bare, unpassivated amorphous InGaZnO4, surface In atom (bonded to 5 O; 3.6 Å below the adsorbate-free surface's top heavy atom) beside reacted (3-dimethylaminopropyl)dimethylindium (split into C6H15InN (on O) and CH3 (on In)), coverage 0.86 per nm² by HSE06 ΔSCF on r2SCAN+rVV10 geometries (remark: its lab check passed, but had no case like this; one small patch, and a learned potential made the glass; other products may be lower) → In 3d5/2 BE shift from the substrate signal 0.00 eV
bixbyite-type In2O3(111) fluorinated to 10.1 F atoms/nm², surface In atom (bonded to 2 F and 4 O; 2.1 Å below the surface's top heavy atom; one of 7 alike) by HSE06 ΔSCF on r2SCAN+rVV10 geometries (remark: its lab check passed, but had no case like this; one of several forms of this termination) → In 3d5/2 BE shift from the substrate signal 0.66 eV